crystal	symmetry	case	theory	defect formation energy (DFE) with E$_{F}$ at the center of the band gap, under defect-favoring growth conditions [eV]
ScTeBr	Pmmn, no. 59	H in an interstitial position (H$_{i}$)	the study of a defect (r²SCAN+rVV10, against HSE06's band edges)	1.71
Ba3SnO4	Pmn21	K on Ba's site	the study of a defect (r²SCAN, against HSE06's band edges, with one trapped carrier's self-interaction removed)	-0.19